Computed values

## o-hafnium(IV) oxide (Pca2₁), substitutional Si impurity at the Hf site neighboring H in an interstitial position, charge 0, spin 1/2, about C1 symmetry, nucleus: Hf with 7 O at 2.09 to 2.28 Å, 3.29 Å from the atom with the most spin
DFT-HSE06 results
remark: this charge is never the stable one; the electron may be partly the host's own; the isotropic part lacks core polarization
principal ¹⁷⁷Hf hyperfine value (smallest in size): 6.40 MHz
principal ¹⁷⁷Hf hyperfine value (middle in size): 6.51 MHz
principal ¹⁷⁷Hf hyperfine value (largest in size): 8.33 MHz